First-principles data

1. NiMn2Zn (P4/mmm): AM05 electronic density of states near the Fermi level (within about 0.2 eV) 0.598 states/eV per atom, average Fermi velocity 2.900 10⁵ m/s, spin polarisation of the electronic states near the Fermi level -47.29 %, maximum spin magnetic moment on a single atom 3.127 μ_B
2. molybdenum(IV) selenide (MoSe2), free-standing 2D crystal, +2.25% biaxial strain in its plane: GGA-PBEsol IP 5.5 eV
3. Cd3In2SiO8 (Cm), +2% biaxial strain in the (100) plane: MACE-MPA-0 (machine-learned potential) strain-induced change in total energy 4.742 meV/atom, mean in-plane stress σ∥ (positive = tensile) 2.682 GPa
4. tetragonal WO3 (P4/ncc), at 2 GPa: vdW-DF-C09 (remark: without LO-TO splitting) highest-frequency Γ mode without LO–TO splitting 1061 cm⁻¹
5. monoclinic ordered GeSe0.375Te0.625 (Cm), +1.5% biaxial strain in the (001) plane: HSE06@PBE calculated minimum vertical band gap 0.731 eV
6. hexagonal Ta3SeI7 (P63mc): PBE0@PBE calculated bandgap energy 1.9 eV
7. monoclinic LuAlNb2O8 (Cm): GGA-PBE E_f -2.9 eV/atom
8. orthorhombic Ag5In3Sb4 (Pmm2), +1.8% shear strain between [001] and [010]: PET-OMat-S (machine-learned potential) strain-induced change in total energy 0.401 meV/atom, shear stress 0.258 GPa
9. orthorhombic V3CrO8 (Cmmm), +1% biaxial strain in the (001) plane: revPBE (remark: doubtful: it includes the strain energy of another functional's geometry) strain-induced change in total energy -4.573 meV/atom
10. orthorhombic In2GaSb3 (Imm2), +0.8% uniaxial strain along [010]: GGA-PBEsol cell volume per atom 32 Å³/atom
11. rhombohedral Pb3SiS8 (R-3m), +0.8% biaxial strain in the (0001) plane: LDA electronic density of states near the Fermi level (within about 0.4 eV) 0.339 states/eV per atom, strain-induced change in total energy 0.426 meV/atom, mean in-plane stress σ∥ (positive = tensile) 0.432 GPa
12. Mo3S5Te, free-standing 2D crystal: GGA-PBEsol (remark: doubtful) electron affinity χ 3.7 eV
13. ScAlN2 (R-3m), -0.5% biaxial strain in the (10-10) plane: GGA-PBEsol cell volume per atom 10 Å³/atom
14. In4AlBP6 (P3m1): PET-OMAD-S (machine-learned potential) (remark: without LO-TO splitting) highest-frequency Γ mode without LO–TO splitting 669 cm⁻¹
15. monoclinic Y3ScO6 (Cm), on the lattice of Y3LuO6: GGA-PBE calculated bandgap energy 3.8 eV
16. tetragonal SnHgS2 (P4/mmm): GGA-PBEsol D_calc 7.301 g/cm3, mean NN distance 2.793 angstrom, a 3.951 angstrom, cell parameter along the c axis 5.586 angstrom, avg. NN distance at the Hg site (6 neighbors) 2.794 angstrom
17. orthorhombic ordered Ta0.5Nb0.5N (Amm2), -1% uniaxial strain along [100]: r²SCAN electronic density of states near the Fermi level (within about 0.4 eV) 0.162 states/eV per atom, strain-induced change in total energy 2.196 meV/atom, σ_uniaxial (tensile > 0) -6.253 GPa
18. α-wolfram: GGA-PBEsol a 3.153 angstrom, D_calc 19.48 g/cm3, mean NN distance 2.730 angstrom [measured: a = 3.16 Å (powder, Debye-Scherrer X-ray diffraction), density 19.3 g/cm³ (bulk)]
19. rhombohedral FePt3Si4 (R3), on the lattice of FeCo3Si4: GGA-PBEsol calculated bandgap energy 0.0 eV
20. TlO4Cl (F-43m), +0.75% biaxial strain in the (110) plane: LDA (remark: doubtful) hole effective mass mh* harmonically averaged over directions 2.340 m_e
21. trigonal Sn3SiGe5C9 (P31m), +2% biaxial strain in the (0001) plane: GLLB-SC hole effective mass mh* harmonically averaged over directions 0.354 m_e
22. MgCd2ZnS4 (P3m1), -1% uniaxial strain along [1-100]: r²SCAN calculated minimum vertical band gap 1.987 eV
23. rhombohedral Zr2MoNb2N5 (R3m): GGA-PBEsol D_calc 8.177 g/cm3, mean NN distance 2.200 angstrom, a 3.144 angstrom, cell parameter along the c axis 38.01 angstrom, avg. NN distance at the Mo site (6 neighbors) 2.180 angstrom
24. hexagonal tricopper germanide (Cu3Ge) (P-6m2): RPBE E_f 0.1 eV/atom